DFT results

vdW-DF2 predicts that SrRhGe3 [I4mm] (at 5 GPa) has a density of states within about 0.2 eV of the Fermi level of 0.389 states/eV per atom. LAK predicts that half-Heusler MgPtSb [F-43m] has a density of states within about 0.2 eV of the Fermi level of 0.396 states/eV per atom and a mean Fermi velocity of 8.412 10⁵ m/s. HSE06 gives Mg₂In [No. 189] (at the lattice parameters of Mg₂Ge) a density of states within about 0.2 eV of the Fermi level of 0.402 states/eV per atom. HSE06 gives LuHfGe4 [Pm] a density of states within about 0.2 eV of the Fermi level of 0.238 states/eV per atom. r2SCAN-L predicts that Cu5Ge [R32] (+1.6% biaxial strain in the (0001) plane) has a density of states within about 0.2 eV of the Fermi level of 0.306 states/eV per atom, an energy relative to the unstrained cell of 4.935 meV/atom and a mean in-plane stress, positive in tension of 3.417 GPa. PBEsol gives InBPSb [No. 160] a density of states within about 0.2 eV of the Fermi level of 0.247 states/eV per atom. vdW-DF-C09 predicts that NiAgCu₃ [No. 160] has a density of states within about 0.2 eV of the Fermi level of 0.509 states/eV per atom and a largest spin moment on one atom of 0.069 μB. vdW-DF-cx gives Sc₃Ir₂Ni [No. 65] a density of states within about 0.2 eV of the Fermi level of 0.480 states/eV per atom. PBEsol predicts that InSnBi [No. 216] (at the lattice parameters of AgSnBi) has a density of states within about 0.2 eV of the Fermi level of 0.574 states/eV per atom and a mean Fermi velocity of 11.07 10⁵ m/s. r2SCAN+D3(BJ) predicts that NbSnSSe₃ [No. 156] has a density of states within about 0.2 eV of the Fermi level of 0.416 states/eV per atom. HSE06 gives In₂NAs [No. 156] (-3% (101̄0) biaxial strain) a density of states within about 0.2 eV of the Fermi level of 0.085 states/eV per atom. LAK gives full-Heusler FeCo₂Ge (+1.2% uniaxial strain parallel to [110]) a density of states within about 0.2 eV of the Fermi level of 0.147 states/eV per atom, a spin polarisation near the Fermi level of 99.33 % and a largest spin moment on one atom of 3.134 μB.